crystal & case & method & magnesium-25 quadrupole coupling constant eQV_zz/h [MHz] & spin density integrated over the atom's Voronoi cell [electrons] \\
\hline
magnesium oxide & N_O–Ga_Mg complex, charge +1, spin 1/2, about C2v symmetry, nucleus: Mg with 5 O at 2.08 to 2.11 Å and 1 N at 2.22 Å, 2.22 Å from the atom with the most spin & DD-PBE0 on HSE06 geometries & 0.86 & -0.003 \\